Simulation summary

Within PBEsol, NiCu4 (space group I4/m) (on the lattice of PdCu4) is found to have a lowest optical phonon at the zone centre (negative if imaginary) of 142.9 cm⁻¹.
Within LDA, CaAuSb (space group P6_3mc, No. 186) is found to have a lowest optical phonon at the zone centre (negative if imaginary) of 57.30 cm⁻¹.
rutile HfO2 (space group P42/mnm) (at 2.5 GPa) was studied in r²SCAN, where its lowest optical phonon at the zone centre (negative if imaginary) equals 96.97 cm⁻¹.
Within r²SCAN+D3(BJ)-ATM, ScZn2SbO6 (space group R3, No. 146) (uniaxial strain ε = +3.6% along [0001]) is found to have a lowest optical phonon at the zone centre (negative if imaginary) of 93.47 cm⁻¹, a mean electronic relative permittivity of 4.232, a long-wavelength refractive index (mean over directions) of 2.057 and a birefringence (extraordinary less ordinary index) of 0.003.
copper(I) dicyanamide (space group Cmcm, No. 63) (ε_biax = -2% in the (001) plane) was studied in r²SCAN+D3(BJ), where its lowest optical phonon at the zone centre (negative if imaginary) equals 13.96 cm⁻¹.
HHgOF (space group Pnma, No. 62) was studied in HSE06 (remark: doubtful: two programs disagree under PBEsol), where its lowest optical phonon at the zone centre (negative if imaginary) equals -107.3 cm⁻¹.
BaSiF6 (space group R-3m) (+1% uniaxial strain along [0001]) was studied in PET-MAD-S 1.6 (machine-learned potential), where its lowest optical phonon at the zone centre (negative if imaginary) equals -43.94 cm⁻¹.
Within LDA, niobium disulfide (space group P6_3/mmc, No. 194) is found to have a lowest optical phonon at the zone centre (negative if imaginary) of 30.51 cm⁻¹.
Within PET-OMAD-S (machine-learned potential), RbLiZnF6 (space group P312, No. 149) (under uniaxial strain of +1.5% in the [0001] direction, other dimensions fixed) is found to have a lowest optical phonon at the zone centre (negative if imaginary) of 62.96 cm⁻¹.
CsCl-type ruthenium aluminide (+1.5% [001]/[110] shear strain) was studied in PBEsol, where its lowest optical phonon at the zone centre (negative if imaginary) equals 312.6 cm⁻¹.
Within MACE-MPA-0 (machine-learned potential), iron disilicide (space group Fm-3m, No. 225) (ε_biax = -1% in the (111) plane) is found to have a lowest optical phonon at the zone centre (negative if imaginary) of 264.9 cm⁻¹.
Within HSE06, Ga6AlAsSb6 (space group Imm2, No. 44) (under uniaxial strain of +1% in the [100] direction, other dimensions fixed) is found to have a lowest optical phonon at the zone centre (negative if imaginary) of 41.76 cm⁻¹.
Within PBEsol, MgHgSn2P4 (space group I-4) (-1.6% uniaxial strain along [001]) is found to have a lowest optical phonon at the zone centre (negative if imaginary) of 49.58 cm⁻¹.
Within r²SCAN, AgZn2AlS4 (space group I-42m, No. 121) is found to have a lowest optical phonon at the zone centre (negative if imaginary) of 58.35 cm⁻¹, a mean lattice thermal conductivity at 300 K of 4.619 W/(m K), a lattice thermal conductivity along the c axis at 300 K of 4.158 W/(m K) and a mean lattice thermal conductivity at 300 K with a single isotope of each element of 4.699 W/(m K).
Nb3Ru (space group Immm, No. 71) was studied in PBEsol, where its lowest optical phonon at the zone centre (negative if imaginary) equals 152.2 cm⁻¹.
Within HSE06, CsNa2TlCl4 (space group P2/m, No. 10) is found to have a lowest optical phonon at the zone centre (negative if imaginary) of 26.73 cm⁻¹.
Sr2Fe2OSe2F2 (space group I4/mmm, No. 139) (at 4 GPa) was studied in MACE-MPA-0 (machine-learned potential), where its lowest optical phonon at the zone centre (negative if imaginary) equals 23.63 cm⁻¹.
Within r²SCAN, ScCa2BiO6 (space group R3, No. 146) (+1.12% [0001]/[11-20] shear strain) is found to have a lowest optical phonon at the zone centre (negative if imaginary) of 169.7 cm⁻¹, a mean electronic relative permittivity of 4.399 and a long-wavelength refractive index (mean over directions) of 2.098.
Within PBEsol, LiTiRhGe (space group F-43m, No. 216) is found to have a lowest optical phonon at the zone centre (negative if imaginary) of 200.3 cm⁻¹, a mean electronic relative permittivity of 19.98, a long-wavelength refractive index (mean over directions) of 4.470 and a birefringence (extraordinary less ordinary index) of 0.000.
AsSeCl (space group P3m1, No. 156) was studied in PET-OMat-S+D3(BJ) (machine-learned potential), where its lowest optical phonon at the zone centre (negative if imaginary) equals 108.5 cm⁻¹.
Within r²SCAN, PdNi2AgSn2 (space group Cmmm) (+2.4% biaxial strain in the (100) plane, other dimensions held) is found to have a lowest optical phonon at the zone centre (negative if imaginary) of 37.10 cm⁻¹.
Within HSE06, molybdenum mononitride (space group P6_3/mmc, No. 194) (under uniaxial strain of +1% in the [0001] direction, other dimensions fixed) is found to have a lowest optical phonon at the zone centre (negative if imaginary) of 118.3 cm⁻¹.
Within PBEsol, Ga3AlAs3Sb (space group Amm2, No. 38) is found to have a lowest optical phonon at the zone centre (negative if imaginary) of 44.63 cm⁻¹.
Ni2Al3 (space group I4/mmm, No. 139) was studied in r²SCAN, where its lowest optical phonon at the zone centre (negative if imaginary) equals 152.4 cm⁻¹.